Q: What does r²SCAN give for the neutral C_i defect in PtLa6Se3S2 in P-1 (relative to the pure elements, supercell of 36 atoms)?
A: The energy of formation is 1.81 eV.

Q: What does HSE06+D3(BJ) give for a neutral Te vacancy (site 2 of 3) in Hf2TiTe6 in P-3m1 (36-atom cell, from the pure elements) (remark: doubtful: it includes the strain energy of another functional's geometry)?
A: The energy of formation is 2.97 eV.

Q: What does rev-vdW-DF2 give for a neutral Pt vacancy (4-fold site) in LaPt4Zn2Al in R-3m (32-atom cell, from the pure elements) (remark: doubtful: it includes the strain energy of another functional's geometry)?
A: The energy of formation is 1.11 eV.

Task: estimate the r2SCAN+D3(BJ) result for the neutral H_i defect in Y2BaO4 in Cmcm (relative to the pure elements, supercell of 28 atoms).
Answer: energy of formation 2.53 eV

Task: estimate the HSE06 result for the neutral V_O defect (site 2 of 6) in HfAl6SrO12 in C2 (relative to the pure elements, supercell of 40 atoms).
Answer: energy of formation 6.31 eV

Q: What does r²SCAN give for a neutral Ir vacancy (site 1 of 2) in WFeIr6 in P4/mmm (32-atom cell, from the pure elements)?
A: The energy of formation is 2.89 eV.

Task: estimate the HSE06 result for a neutral B vacancy in MgB2GeO6 in R-3 (40-atom cell, from the pure elements).
Answer: energy of formation 10.93 eV

Q: What does r²SCAN give for the neutral Ti_Rh defect (next to 4 Rh and 8 Ti) in Rh3TaTi2 in P4/mmm (relative to the pure elements, supercell of 24 atoms)?
A: The energy of formation is 1.46 eV.

Q: What does MACE-MPA-0 (machine-learned potential) give for a neutral Ti vacancy (next to 1 C and 5 N) in Ti4CrCN4 in C2/m (30-atom cell, from the pure elements) (remark: not the ground state)?
A: The energy of formation is 4.28 eV.

Task: estimate the SevenNet-l3i5+D3(BJ) (machine-learned potential) result for the neutral V_Se defect in ordered W0.25Mo0.75S1.5Se0.5 in Imm2 (relative to the pure elements, supercell of 24 atoms).
Answer: energy of formation 2.63 eV

Task: estimate the GGA-PBEsol result for a neutral Ag vacancy (4-fold site) in BaMg2Ag4Zn in R-3m (32-atom cell, from the pure elements).
Answer: energy of formation 0.35 eV

Task: estimate the r²SCAN result for the neutral V_Nb defect (site 2 of 4) in Nb2CN in P3m1 (relative to the pure elements, supercell of 32 atoms).
Answer: energy of formation 2.82 eV

Q: What does SCAN+rVV10 give for the neutral V_Ag defect in FeAgI4 in I-4 (relative to the pure elements, supercell of 30 atoms) (remark: not the ground state; doubtful: it includes the strain energy of another functional's geometry)?
A: The energy of formation is 0.87 eV.

Task: estimate the HSE06 result for the neutral Te_i defect in SnTe2 in P-3m1 (Te-rich case, periodic cell with 27 atoms) (remark: doubtful: it includes the strain energy of another functional's geometry).
Answer: energy of formation 2.32 eV

Q: What does r2SCAN+rVV10 give for a neutral Ga vacancy in InGaAl2N4 in P-42c (32-atom cell, from the pure elements)?
A: The energy of formation is 7.76 eV.

Q: What does GGA-PBEsol give for the neutral H_i defect in AlMg3B8 in P6/mmm (relative to the pure elements, supercell of 48 atoms)?
A: The energy of formation is 0.67 eV.

Task: estimate the SOGGA result for the neutral Mn_In defect in InCu4Mn in P63mc (relative to the pure elements, supercell of 36 atoms) (remark: doubtful: it includes the strain energy of another functional's geometry).
Answer: energy of formation 1.47 eV

Q: What does GGA-PBEsol give for the neutral V_Sc defect (15-fold site) in Sc10As3Se3 in P31m (relative to the pure elements, supercell of 48 atoms)?
A: The energy of formation is 1.98 eV.

Task: estimate the PET-OMAD-S (machine-learned potential) result for the neutral Al_Sc defect (next to 1 Ag, 3 Al and 4 Ga) in AlGa2AgSc4 in R-3m (relative to the pure elements, supercell of 32 atoms).
Answer: energy of formation 0.80 eV

Task: estimate the HSE06 result for the neutral V_Hf defect in RuHf2Si2 in P4/mbm (relative to the pure elements, supercell of 30 atoms) (remark: doubtful: it includes the strain energy of another functional's geometry).
Answer: energy of formation 4.30 eV

Q: What does r²SCAN give for the neutral Y_Ga defect (10-fold site) in Ga3Y in C2/m (Y-rich case, periodic cell with 36 atoms)?
A: The energy of formation is 0.20 eV.

Task: estimate the vdW-DF result for a neutral P vacancy (site 2 of 2) in Al4NP2As in Pmm2 (32-atom cell, from the pure elements) (remark: doubtful: it includes the strain energy of another functional's geometry).
Answer: energy of formation 3.10 eV

Q: What does PET-OMat-S (machine-learned potential) give for a neutral Mg-on-Zn antisite (next to 1 S and 3 Te) in MgZn2S2Te in P3m1 (54-atom cell, from the pure elements)?
A: The energy of formation is -0.62 eV.

Task: estimate the r²SCAN result for a neutral N vacancy (site 4 of 4) in NbW3Al2N6 in P1 (36-atom cell, from the pure elements).
Answer: energy of formation 1.99 eV

Q: What does LDA give for the neutral As_i defect in Sr2As in I4/mmm (As-rich case, periodic cell with 30 atoms) (remark: doubtful: it includes the strain energy of another functional's geometry)?
A: The energy of formation is -1.19 eV.

Q: What does r2SCAN+rVV10 give for the neutral Mg_Si defect (site 1 of 2) in MgSiO3 in Imm2 (relative to the pure elements, supercell of 30 atoms) (remark: doubtful: it includes the strain energy of another functional's geometry)?
A: The energy of formation is 5.52 eV.

Q: What does HSE06 give for a neutral Zr vacancy in Sr2ScZrO6 in P21/c (40-atom cell, from the pure elements) (remark: doubtful: it includes the strain energy of another functional's geometry)?
A: The energy of formation is 20.66 eV.

Q: What does PET-MAD-S 1.6 (machine-learned potential) give for the neutral P_Sb defect in Al2GaP2Sb in Cm (relative to the pure elements, supercell of 54 atoms)?
A: The energy of formation is -0.82 eV.

Task: estimate the r2SCAN+rVV10 result for a neutral Al-on-Hf antisite in Hf2Ga2Al in Fdd2 (30-atom cell, from the pure elements).
Answer: energy of formation 2.39 eV

Q: What does GGA-PBEsol give for the neutral Ni_i defect in In4NiPd in Fmmm (relative to the pure elements, supercell of 24 atoms)?
A: The energy of formation is 0.24 eV.

Task: estimate the r²SCAN result for the neutral Se_Te defect (next to 3 Pb and 3 Sn) in SnPb2SeTe2 in P3m1 (relative to the pure elements, supercell of 24 atoms).
Answer: energy of formation -0.28 eV

Q: What does HSE06 give for a neutral Ge vacancy (site 1 of 2) in GeSi3 in P-4m2 (48-atom cell, Si-rich) (remark: doubtful: it includes the strain energy of another functional's geometry)?
A: The energy of formation is 3.34 eV.